Calculated properties

## chalcopyrite ZnGeAs2 (I-42d), (110) surface
the study of adsorption in HSE06 (starting from r2SCAN+rVV10's structures) results
HSE06 adsorption energy of O: 1.14 eV
HSE06 adsorption energy of S: 0.05 eV
HSE06 adsorption energy of O relative to that of S: 1.09 eV

## tetragonal ZrMoN (P4/nmm), (001) face
RPA, on RPBE's structures results
E_ads^RPA(CO): -0.50 eV